Simulation summary

## NbVCO (11-20) [#160], 9.1 Å film
DFT (PBEsol) results
work function: 3.78 eV

## ordered Mg<sub>0.5</sub>Zn<sub>0.5</sub>F<sub>2</sub> (1 0 0) [#65], 6.7 Å film
HSE06@PBE results
ionization energy: 11.04 eV